formula  space group  functional  result
PdMnAs  P-62m  r2SCAN  elastic stiffness C11 153 GPa; elastic stiffness C12 113 GPa; elastic stiffness C13 96.2 GPa; elastic stiffness C33 153 GPa; elastic stiffness C44 12.1 GPa
Al4BaAs2O12  I4/m  r2SCAN  elastic stiffness C16 -41.2 GPa
InAgMg14  P4/mmm  r2SCAN  elastic stiffness C11 70.0 GPa; elastic stiffness C12 18.3 GPa; elastic stiffness C13 41.2 GPa; elastic stiffness C33 45.1 GPa; elastic stiffness C44 30.9 GPa; elastic stiffness C66 18.7 GPa
B2 PtZr  -  r2SCAN  elastic stiffness C11 188 GPa; elastic stiffness C12 173 GPa; elastic stiffness C44 31.1 GPa
Zn23Zr6As  Fm-3m  r2SCAN  elastic stiffness C11 165 GPa; elastic stiffness C12 89.3 GPa; elastic stiffness C44 74.3 GPa
Na3GdBr6  P21/c  r2SCAN+rVV10  elastic stiffness C44 8.6 GPa; elastic stiffness C55 7.6 GPa; elastic stiffness C66 12.9 GPa; elastic stiffness C15 -0.9 GPa; elastic stiffness C25 0.2 GPa; elastic stiffness C35 2.7 GPa
CoW3B4  Pmm2  r2SCAN  elastic stiffness C11 593 GPa; elastic stiffness C12 202 GPa; elastic stiffness C13 234 GPa; elastic stiffness C22 569 GPa; elastic stiffness C23 245 GPa; elastic stiffness C33 551 GPa
Au4VSc  P4/mmm  r2SCAN  elastic stiffness C11 163 GPa; elastic stiffness C12 133 GPa; elastic stiffness C13 102 GPa; elastic stiffness C33 251 GPa; elastic stiffness C44 67.7 GPa; elastic stiffness C66 101 GPa
anorpiment (As2S3)  -  r2SCAN+rVV10  elastic stiffness C44 8.1 GPa; elastic stiffness C55 0.8 GPa; elastic stiffness C66 17.3 GPa; elastic stiffness C14 0.3 GPa; elastic stiffness C15 1.5 GPa; elastic stiffness C16 -0.4 GPa
BiCa3O3Cl3  Pnma  r2SCAN  elastic stiffness C44 12.9 GPa; elastic stiffness C55 9.2 GPa; elastic stiffness C66 20.5 GPa
Sc6RhSn2  P-62m  r2SCAN  elastic stiffness C11 121 GPa; elastic stiffness C12 57.2 GPa; elastic stiffness C13 65.9 GPa; elastic stiffness C33 91.6 GPa; elastic stiffness C44 53.7 GPa
AuSc2Ge  P2_1/m  r2SCAN  elastic stiffness C44 75.1 GPa; elastic stiffness C55 31.6 GPa; elastic stiffness C66 68.1 GPa; elastic stiffness C15 13.9 GPa; elastic stiffness C25 -6.4 GPa; elastic stiffness C35 7.3 GPa
orthorhombic W3Y2O12  -  r2SCAN  elastic stiffness C44 26.6 GPa; elastic stiffness C55 11.5 GPa; elastic stiffness C66 12.7 GPa
PdAg  C2/m  r2SCAN  elastic stiffness C44 60.0 GPa; elastic stiffness C55 49.7 GPa; elastic stiffness C66 36.1 GPa; elastic stiffness C15 9.8 GPa; elastic stiffness C25 14.7 GPa; elastic stiffness C35 -23.9 GPa
Mo3WSe4S4  P3m1  r2SCAN+rVV10  elastic stiffness C11 214 GPa; elastic stiffness C12 51.3 GPa; elastic stiffness C13 10.8 GPa; elastic stiffness C33 49.1 GPa; elastic stiffness C44 15.9 GPa; elastic stiffness C14 0.0 GPa
Sn2Na2Ge2O7  P-3  r2SCAN  elastic stiffness C11 116 GPa; elastic stiffness C12 42.7 GPa; elastic stiffness C13 17.6 GPa; elastic stiffness C33 89.0 GPa; elastic stiffness C44 19.2 GPa; elastic stiffness C14 -2.5 GPa